DFT results

r²SCAN+rVV10 run on (111)-oriented germanium in which every top surface atom carries one H atom, etch step (*Ge)GeH2F + HF(g) + H2O(g) → *GeH + GeH2F2(g) + H2O(g) (HF breaking the last Ge-Ge back bond, with H2O as the proton's relay), in-plane cell area of 1.25 nm² (remark: the saddle covers only part of the step) finished: Ge-F distance at the transition state (a bond that the reaction forms) = 1.81 Å, O-H distance at the transition state (a bond that the reaction forms) = 1.04 Å, Ge-H distance at the transition state (a bond that the reaction forms) = 2.73 Å, scissile F–H bond length in the transition structure = 1.41 angstrom, scissile O–H bond length in the transition structure = 0.99 angstrom, scissile Ge–Ge bond length in the transition-state geometry = 3.32 angstrom